Task: estimate the r2SCAN result for AlGa3In2P6 [Cm, #8].
Answer: volume 22 Å³ per atom